Calculated properties

Te-for-Se substitution in a freestanding 2H-phase MoSe₂ monolayer was studied in rev-vdW-DF2 (remark: a lower bound, as the guest's own compounds aren't counted; not checked against measurements), where its formation energy when neutral (Mo-rich, with Te from solid Te) equals -0.22 eV and its formation energy when neutral (Se-rich, with Te from solid Te) equals 0.70 eV.

Within rev-vdW-DF2, C adsorbed on free-standing monolayer 1T-PtSe₂ (remark: depends on the cell's size; the same atoms are lower as another defect; not checked against measurements) is found to have a formation energy when neutral (from graphite) of 4.04 eV.

free-standing ML InSe containing a same-plane V_SeV_Se divacancy was studied in rev-vdW-DF2 (remark: not checked against measurements), where its formation energy when neutral (from solid Se) equals 4.01 eV, its formation energy when neutral (In-rich) equals 2.23 eV and its formation energy when neutral (Se-rich) equals 4.01 eV.

Ir_Pd in free-standing monolayer penta-PdS₂ was studied in rev-vdW-DF2 (remark: a lower bound, as the guest's own compounds aren't counted; not checked against measurements), where its formation energy when neutral (S-rich, with Ir from fcc Ir) equals 0.51 eV and its formation energy when neutral (Pd-rich, with Ir from fcc Ir) equals 1.09 eV.

Within r²SCAN+rVV10, O_S point defect in suspended monolayer GaS (remark: not checked against measurements) is found to have a formation energy when neutral (from O2 gas and α-S) of -1.39 eV.

Within rev-vdW-DF2, Ti_Zr in free-standing monolayer 1T-ZrSe₂ (remark: not checked against measurements) is found to have a formation energy when neutral (from hcp Ti and hcp Zr) of 0.85 eV.

Ni-for-Se substitution in a freestanding 2H-phase WSe₂ monolayer was studied in DFT-HSE06 (remark: a hybrid suits the metal reservoir poorly; not checked against measurements), where its formation energy when neutral (from fcc Ni and solid Se) equals 3.21 eV.

Within DFT-HSE06, O on Te's site in free-standing monolayer GaTe (remark: a lower bound, as the guest's own compounds aren't counted; not checked against measurements) is found to have a formation energy when neutral (Ga-rich, with O from O2 gas) of -2.03 eV and a formation energy when neutral (Te-rich, with O from O2 gas) of -1.09 eV.